An O atom (bonded to 3 In; 3.19 Å from the defect) at interstitial H (charge -1; as a hydroxyl; nearest metals Zn at 2.4 Å, Ga at 2.5 Å, In at 2.6 Å, In at 2.7 Å and In at 2.8 Å) in amorphous phase of In-Ga-Zn-O with 5:1:3 cation stoichiometry was studied in DFT (r2SCAN) (remark: such values missed their lab check; a learned potential made the glass; metals trap two of the electrons, and in HSE06 such forms are almost never as stable as charge +1), where its ¹⁷O C_Q equals 5.39 MHz and its quadrupolar asymmetry equals 0.58.
An O atom (bonded to 1 In and 2 Ga at 1.83 to 2.06 Å) in amorphous In-Ga-Zn oxide (In:Ga:Zn = 1:4:1) (defect-free, quenched sample 1) was studied in r2SCAN with semicore states (remark: such values missed their lab check; a learned potential made the glass; the sign means little, as η is near 1), where its ¹⁷O C_Q equals 4.46 MHz.
An O atom (bonded to 3 Ga and 1 Zn at 1.93 to 2.09 Å) in amorphous phase of In-Ga-Zn-O with 1:3:2 cation stoichiometry (quenched sample no. 2, free of defects) was studied in r2SCAN with semicore states (remark: such values missed their lab check; a learned potential made the glass; the sign means little, as η is near 1), where its ¹⁷O C_Q equals 1.64 MHz.
An O atom (bonded to 2 In and 1 Ga; 2.80 Å from the defect) at an O vacancy (charge 0; the missing O was bonded to 2 In and 1 Zn; nearest metals Zn at 1.6 Å, In at 1.9 Å, In at 2.5 Å, Ga at 3.0 Å and Ga at 3.5 Å) in low-density a-InGaZnO4 (ρ = 4.75 g/cm³) was studied in HSE06 on r2SCAN geometries (remark: such values missed their lab check; a learned potential made the glass), where its ¹⁷O C_Q equals 6.11 MHz.